DFT results

Calculations on rutile HfO₂ (P4₂/mnm) with r²SCAN+U yield a calculated minimum direct band gap of 4.53 eV. When HfO2 (phase not stated) is measured, the smallest direct gap is 5.9 eV.

With HSE06, we obtain for CuCa₂TeO₆ (P2₁/c) a calculated minimum direct band gap of 3.15 eV and a calculated band gap with SOC of 3.14 eV.

With r²SCAN, we obtain for In₂GdO₄ (R3̄m) a calculated minimum direct band gap of 0.64 eV.

With r²SCAN, we obtain for ReNaSiO₆ (P2/c) a calculated minimum direct band gap of 4.00 eV.